First-principles data

Crystal	Symmetry	Functional	Bulk modulus [GPa]
LiRuNiGa	F-43m	LDA	175